DFT results

reconstructed OH-terminated amorphous InGaZnO$_{4}$ surface after OH-to-F exchange at 3.4 nm⁻², recoil ejection of InF from the surface, kick along the outward normal to the group InF as a whole, which has 4 In-O and 1 In-F bonds to the surface and whose In lies 1.99 Å below the highest atom, 1.16 nm² cell at 0 K by r2SCAN molecular dynamics (remark: not checked against measurements; a learned potential made the glass) -> residual outward E$_{trans}$ of escaped InF$_{2}$(OH) (est., E$_{recoil}$ = 9.452 eV) 0.51 eV, residual outward E$_{trans}$ of escaped InF$_{2}$(OH) (est., E$_{recoil}$ = 10.33 eV) 1.23 eV, residual outward E$_{trans}$ of escaped InF$_{2}$(OH) (est., E$_{recoil}$ = 11.77 eV) 2.40 eV